{"compound": "rhombohedral Ti-Cu-Zn compound Ti₂CuZn₃", "space_group": "#166", "method": "DFT-r2SCAN", "density [g/cm³]": 6.838, "mean distance to the nearest neighbour [Å]": 2.614, "lattice constant a [Å]": 4.977, "lattice constant c [Å]": 12.07, "mean distance from Cu to its 6 nearest neighbours [Å]": 2.472}
{"compound": "tetragonal Ni-Ag-In compound NiAgIn₄", "space_group": "#127", "system": "2:2 superlattice", "method": "DFT-r2SCAN", "density [g/cm³]": 8.498, "mean distance to the nearest neighbour [Å]": 2.775, "lattice constant a [Å]": 6.616, "lattice constant c [Å]": 11.18, "mean distance from Ag to its 10 nearest neighbours [Å]": 2.905, "mean distance from Ni to its 10 nearest neighbours [Å]": 2.764}
{"compound": "cubic W-Sn-Pb compound W₆SnPb", "space_group": "#200", "system": "1:1 superlattice", "method": "DFT-r2SCAN", "density [g/cm³]": 17.41, "mean distance to the nearest neighbour [Å]": 2.633, "lattice constant a [Å]": 5.147, "mean distance from Sn to its 12 nearest neighbours [Å]": 2.872, "mean distance from Pb to its 12 nearest neighbours [Å]": 2.882}
{"compound": "monoclinic CuHg₂BSe₂S₂", "space_group": "#5", "system": "1:1 superlattice", "method": "DFT-r2SCAN", "density [g/cm³]": 6.919, "mean distance to the nearest neighbour [Å]": 2.178, "lattice constant a [Å]": 8.010, "lattice constant b [Å]": 10.43, "lattice constant c [Å]": 5.658, "β of the conventional cell [°]": 134.9}